First-principles data

compound & space group & system & theory & remark & result \\
\hline
Hf4PtCd & #12 & - & GGA-PBE & - & D(E) averaged from about 0.2 eV below to about 0.2 eV above EF 0.605 states/eV per atom \\
CdZn2Sn & F-43m & - & PW91 & doubtful: the k-mesh, or the interpolation on it, may be too coarse & D(E) averaged from about 0.2 eV below to about 0.2 eV above EF 0.344 states/eV per atom \\
NbWS2Se2 & #156 & +3% biaxial strain parallel to (0001), zero out-of-plane strain & DFT-LDA & - & D(E) averaged from about 0.2 eV below to about 0.2 eV above EF 0.499 states/eV per atom \\
PdPtSn2 & Pmn21 & +3% shear strain between [010] and [100] & revPBE & - & D(E) averaged from about 0.2 eV below to about 0.2 eV above EF 0.282 states/eV per atom; ΔE vs. the undeformed cell 4.001 meV per atom; tangential stress 2.054 GPa \\
SnSSe & P63mc & - & PBE+D3(BJ) & - & D(E) averaged from about 0.2 eV below to about 0.2 eV above EF 0.389 states/eV per atom \\
TaWO5 & #38 & at the lattice parameters of RuWO5 & vdW-DF & - & D(E) averaged from about 0.2 eV below to about 0.2 eV above EF 0.386 states/eV per atom \\
Al2NP & R-3m & +1.5% uniaxial strain along [1-100], other dimensions held & AM05 & - & D(E) averaged from about 0.2 eV below to about 0.2 eV above EF 0.202 states/eV per atom; average Fermi velocity 8.084 10⁵ m/s \\
2H-tantalum disulfide & #194 & - & GGA-PBEsol & - & D(E) averaged from about 0.2 eV below to about 0.2 eV above EF 0.750 states/eV per atom \\
half-Heusler MgCuSb & - & +1.5% equibiaxial strain in (001) & GGA-PBE & - & D(E) averaged from about 0.2 eV below to about 0.2 eV above EF 0.157 states/eV per atom; average Fermi velocity 6.454 10⁵ m/s; ΔE vs. the undeformed cell 2.748 meV per atom; average of the two in-plane principal stresses (tension taken as positive) 1.508 GPa \\
TaMo3N4 & #10 & uniaxial strain ε = +0.75% along [001] & revTPSS & - & D(E) averaged from about 0.2 eV below to about 0.2 eV above EF 0.487 states/eV per atom \\
FeMn2CSn & #123 & - & revTPSS & - & D(E) averaged from about 0.2 eV below to about 0.2 eV above EF 0.807 states/eV per atom; spin polarisation of the electronic states near the Fermi level -0.25 %; maximum local spin moment 1.312 Bohr magnetons \\
Ta2WC3 & P-3m1 & - & LDA (VWN) & - & D(E) averaged from about 0.2 eV below to about 0.2 eV above EF 0.371 states/eV per atom \\
LiMg2Pt & Fm-3m & +1% biaxial strain in the (111) plane & DFT-LDA & - & D(E) averaged from about 0.2 eV below to about 0.2 eV above EF 0.353 states/eV per atom; average Fermi velocity 8.346 10⁵ m/s; ΔE vs. the undeformed cell 1.619 meV per atom; average of the two in-plane principal stresses (tension taken as positive) 1.834 GPa \\
ordered Hf0.25Zr0.75Si & #6 & [100], [010] shear strain component = +3.6% & MS2 & - & D(E) averaged from about 0.2 eV below to about 0.2 eV above EF 0.240 states/eV per atom \\
Ti5CN4 & #12 & -3% equibiaxial strain in (001) & GGA-PBEsol & - & D(E) averaged from about 0.2 eV below to about 0.2 eV above EF 0.342 states/eV per atom; ΔE vs. the undeformed cell 37.74 meV per atom; average of the two in-plane principal stresses (tension taken as positive) -22.28 GPa \\
Fe2Ni & #67 & - & r²SCAN & - & D(E) averaged from about 0.2 eV below to about 0.2 eV above EF 0.734 states/eV per atom; spin polarisation of the electronic states near the Fermi level -63.58 %; maximum local spin moment 2.731 Bohr magnetons \\
B2 AlPt & #221 & - & GGA-PBEsol & - & D(E) averaged from about 0.2 eV below to about 0.2 eV above EF 0.333 states/eV per atom \\
ScZrRu3Ni3 & #115 & uniaxially strained by +1.6% along [110], zero transverse strain & GGA-PBEsol & - & D(E) averaged from about 0.2 eV below to about 0.2 eV above EF 1.025 states/eV per atom; ΔE vs. the undeformed cell 3.273 meV per atom; uniaxial stress σ (positive in tension) 4.979 GPa \\
CoNiGe2 & #26 & - & RPBE & - & D(E) averaged from about 0.2 eV below to about 0.2 eV above EF 0.327 states/eV per atom \\
TlBi & #221 & at 1 gigapascals & RPBE & - & D(E) averaged from about 0.2 eV below to about 0.2 eV above EF 0.536 states/eV per atom; average Fermi velocity 11.86 10⁵ m/s \\
MoVSeTe3 & #156 & - & DFT-LDA & doubtful & D(E) averaged from about 0.2 eV below to about 0.2 eV above EF 0.442 states/eV per atom; spin polarisation of the electronic states near the Fermi level -5.33 % \\
Ca2Ag3Ga3 & #6 & +3% equibiaxial strain in (010) & DFT-LDA & - & D(E) averaged from about 0.2 eV below to about 0.2 eV above EF 0.503 states/eV per atom \\
BeAl & #187 & - & LAK & - & D(E) averaged from about 0.2 eV below to about 0.2 eV above EF 0.363 states/eV per atom; average Fermi velocity 12.58 10⁵ m/s \\
AlCu & P4/mmm & +1.5% biaxial strain in the (001) plane & vdW-DF-cx & - & D(E) averaged from about 0.2 eV below to about 0.2 eV above EF 0.315 states/eV per atom; average Fermi velocity 9.493 10⁵ m/s; average of the two in-plane principal stresses (tension taken as positive) 2.146 GPa \\
NiAgIn & P3m1 & - & LAK & - & D(E) averaged from about 0.2 eV below to about 0.2 eV above EF 0.442 states/eV per atom \\
InTe2 & #164 & +1% equibiaxial strain in (001) & GGA-PBEsol & - & D(E) averaged from about 0.2 eV below to about 0.2 eV above EF 0.578 states/eV per atom \\
AgBi2 & #139 & - & revPBE & - & D(E) averaged from about 0.2 eV below to about 0.2 eV above EF 0.523 states/eV per atom; average Fermi velocity 9.260 10⁵ m/s \\
Co4InBi & #187 & - & r²SCAN & - & D(E) averaged from about 0.2 eV below to about 0.2 eV above EF 1.151 states/eV per atom; spin polarisation of the electronic states near the Fermi level -76.14 %; maximum local spin moment 1.848 Bohr magnetons \\
KScPb2O6 & Amm2 & - & DFT-LDA & doubtful & D(E) averaged from about 0.2 eV below to about 0.2 eV above EF 0.122 states/eV per atom \\
TiWO4 & #65 & - & GGA-PBE & - & D(E) averaged from about 0.2 eV below to about 0.2 eV above EF 0.624 states/eV per atom; Hill shear modulus 110.0 GPa; polycrystalline Young's modulus (Hill) 285.4 GPa; ν_VRH 0.297; vL (polycrystal) 7.171 km s⁻¹; transverse sound velocity vt of the polycrystalline aggregate 3.853 km s⁻¹ \\
CuSnO2 & - & two-dimensional (2D) nanosheet, biaxial in-plane strain ε = +2.4% & GGA-PBEsol & - & D(E) averaged from about 0.2 eV below to about 0.2 eV above EF 0.412 states/eV per atom; ΔE vs. the undeformed cell 13.57 meV per atom; mean in-plane 2D stress (positive = tensile) 2.524 N/m \\
KLiMoCl6 & #216 & - & GGA-PBEsol & - & D(E) averaged from about 0.2 eV below to about 0.2 eV above EF 0.495 states/eV per atom; spin polarisation of the electronic states near the Fermi level 100 % \\